DFT results

## low-density a-InGaZnO4 (ρ = 5.53 g/cm³), O atom (neighbours Ga at 1.84 Å (which has 4 O), Zn at 1.85 Å (4 O), Zn at 1.96 Å (4 O); H at 2.24 Å; 2.24 Å from the defect) at interstitial H (charge 0; as H on metal; nearest metals Zn at 1.7 Å, Zn at 1.7 Å, Ga at 3.0 Å, Zn at 3.3 Å and In at 3.4 Å)
HSE06 on r2SCAN geometries results
remark: a learned potential made the glass; the structure isn't a minimum in HSE06; this form is never the stable one in HSE06
net s spin on the atom (in its PAW sphere): 0.008 electrons
net p spin on the atom (in its PAW sphere): 0.130 electrons